compound; symmetry; system; method; result; measured
Ba3Ge2Si2Te; P2_1/m, No. 11; -; r2SCAN+rVV10; "modulus of rigidity 14 GPa; Young's modulus E 37 GPa"; -
CaCu3; R-3m, No. 166; -; r²SCAN; E_form -0.1 eV atom⁻¹; -
Tl3Sc5O12; R-3, No. 148; neutral oxygen vacancy (V_O); r²SCAN; net moment change per monovacancy (ΔM_vac) 0.00 Bohr magnetons; -
corundum-type Co2O3; -; -; r²SCAN; "calculated density 6.54 g/cm3; energy above the lowest-energy combination of other phases -39 meV/atom; E_coh per atom 4.92 eV atom⁻¹"; Co2O3 (phase not stated): density 5.18 g/cm³ (288 to 298 K)
Bi11PtTa3MoO28; P1, No. 1; -; r²SCAN; "calculated density 9.13 g/cm3; energy above the lowest-energy combination of other phases 55 meV/atom; E_coh per atom 4.94 eV atom⁻¹"; -
Zr5Pb2B8; P-3m1, No. 164; -; r²SCAN; "calculated density 7.88 g/cm3; energy above the lowest-energy combination of other phases 54 meV/atom; E_coh per atom 6.42 eV atom⁻¹; DOS at the Fermi level 0.26 per eV per atom"; -
CsMg6Ti11Cd3ZnB30; P3m1; -; r²SCAN; "calculated density 4.60 g/cm3; energy above the lowest-energy combination of other phases 64 meV/atom; E_coh per atom 5.56 eV atom⁻¹; DOS at the Fermi level 0.16 per eV per atom"; -
Ho2Ni2Al(001) surface; Immm, No. 71; -; RPBE; E_ads(N) from RPBE -1.04 eV; -
AgZnGaTe3; Cm, No. 8; -; HSE06; "theoretical minimum direct band gap 0.98 eV; theoretical band gap in the presence of spin-orbit coupling 0.83 eV"; -
Mg3MoO6(01-12) surface; R-3, No. 148; -; r²SCAN; E_surf 1.1 J m-2; -
Ta2WMo2O14; P1; -; HSE06; "theoretical minimum direct band gap 3.95 eV; theoretical band gap in the presence of spin-orbit coupling 3.82 eV"; -
Ca2PbZrO6; P2_1/c, No. 14; -; r²SCAN; V/N 13 Å³/atom; -
KNa2Cu2AgAs2; C2/m, No. 12; neutral silver vacancy (V_Ag); r²SCAN; net moment change per monovacancy (ΔM_vac) 0.32 Bohr magnetons; -
ordered Ba0.25Ca0.75CuN; P-42m, No. 111; -; HSE06; theoretical bandgap energy 0.9 eV; -
Ba8La4Cu3O6N6; Immm, No. 71; -; r²SCAN; "modulus of rigidity 38 GPa; Young's modulus E 99 GPa"; -
CuHgTeI(001) surface; Pmma, No. 51; -; r2SCAN+rVV10; E_surf 0.3 J m-2; -